Calculated properties

| Crystal | Space group | Case | Theory | Remark | Result |
|---|---|---|---|---|---|
| A15 V3Al | - | - | BEEF-vdW | doubtful | formation energy -0.1 eV/atom |
| monoclinic Zr3N4 | C2/m | - | optB86b-vdW | doubtful: it includes the strain energy of another functional's geometry | formation energy -1.8 eV/atom |
| rhombohedral ordered SnSe0.5Te0.5 | R-3m | - | PET-OMat-S (machine-learned potential) | - | lowest optical phonon at the zone centre (negative if imaginary) -37.12 cm⁻¹ |
| trigonal ScIn2N3 | P3m1 | ε_biax = +2% in the (0001) plane | DD-RSH-CAM | - | calculated band gap 1.4 eV |